Calculated properties

Formula  Space group  Case  Method  Remark  Result
hexagonal TiO2  #180  (10-10) plane strained biaxially by +2%, remaining dimensions unchanged  GFN1-xTB (tight binding)  -  energy difference ΔE with respect to the unstrained lattice 5.646 meV per atom; average in-plane normal stress (+ tensile, − compressive) 2.571 GPa
cubic Ge3N4  #220  under uniaxial strain of -2.4% in the [110] direction  DFT-PBEsol  -  energy difference ΔE with respect to the unstrained lattice 5.352 meV per atom; uniaxial stress σ (positive in tension) -6.088 GPa
orthorhombic IrCu3Al8  #21  (010) in-plane biaxial strain of -3%  PET-OMAD-S (machine-learned potential)  -  energy difference ΔE with respect to the unstrained lattice 15.06 meV per atom; average in-plane normal stress (+ tensile, − compressive) -5.978 GPa
tetragonal SnPb2S3  #139  under uniaxial strain of -1.5% in the [001] direction  DFT (LDA)  -  energy difference ΔE with respect to the unstrained lattice 2.825 meV per atom; uniaxial stress σ (positive in tension) -2.610 GPa
L12 MnNi3  Pm-3m  +1% biaxial strain in the (111) plane, other dimensions held  DFT-PBE  doubtful: it includes the strain energy of another functional's geometry  energy difference ΔE with respect to the unstrained lattice -10.51 meV per atom
SnS2  -  freestanding sheet, +4% in-plane biaxial strain  MACE-MPA-0 (machine-learned potential)  -  energy difference ΔE with respect to the unstrained lattice 33.51 meV per atom; average in-plane stress (tensile positive) 3.027 N/m
tetragonal TiRuIrAl  #99  under uniaxial strain of -1.5% in the [001] direction  DFT-PBE  -  energy difference ΔE with respect to the unstrained lattice 3.403 meV per atom; uniaxial stress σ (positive in tension) -5.002 GPa
rhombohedral TaNb4C5  #166  applied [11-20]–[0001] shear of +2.25%  PET-OMat-S (machine-learned potential)  -  energy difference ΔE with respect to the unstrained lattice 3.482 meV per atom; shear stress 4.357 GPa
C  -  freestanding sheet, -1.2% in-plane biaxial strain  SevenNet-0 (machine-learned potential)  -  energy difference ΔE with respect to the unstrained lattice 9.439 meV per atom; average in-plane stress (tensile positive) -4.909 N/m
rhombohedral Ge2BiSb3Te8  #160  (0001) plane strained biaxially by +1.5%, remaining dimensions unchanged  rev-vdW-DF2  -  energy difference ΔE with respect to the unstrained lattice 3.997 meV per atom; average in-plane normal stress (+ tensile, − compressive) 1.354 GPa
orthorhombic PdNiSi2  #31  (100) in-plane biaxial strain of -1%  PET-MAD-S 1.6 (machine-learned potential)  -  energy difference ΔE with respect to the unstrained lattice 1.429 meV per atom; average in-plane normal stress (+ tensile, − compressive) -1.669 GPa
cubic MgCNi3  #221  under uniaxial strain of -0.8% in the [001] direction  MACE-MPA-0 (machine-learned potential)  -  energy difference ΔE with respect to the unstrained lattice 0.600 meV per atom; uniaxial stress σ (positive in tension) -2.186 GPa